When a random atom in low-density amorphous InGaZnO4 (5.53 g/cm³) (defect-free) is calculated with r2SCAN ΔSCF (remark: not checked against measurements; a learned potential made the glass), the ΔEB(O 1s) averaged over the 4 sites with a first coordination shell of 1 Ga and 3 Zn, measured from the mean O value in the film without defects is 0.18 eV, the ΔEB(O 1s) averaged over the 4 sites with a first coordination shell of 2 In and 1 Ga, measured from the mean O value in the film without defects is -0.09 eV, the mean shift in O 1s core-electron binding energy (ΔCEBE) across the 5 sites whose first coordination shell is 2 In, 1 Ga and 1 Zn, measured from the O average in the defect-free film is 0.17 eV, the ΔEB(O 1s) averaged over the 5 sites with a first coordination shell of 2 In and 2 Zn, measured from the mean O value in the film without defects is -0.24 eV, the ΔEB(O 1s) relative to the O average in the defect-free film (mean of the 4 sites coordinated to 4 In) is -0.11 eV and the ΔEB(O 1s) averaged over the 6 sites with a first coordination shell of 1 In and 2 Ga, measured from the mean O value in the film without defects is 0.13 eV.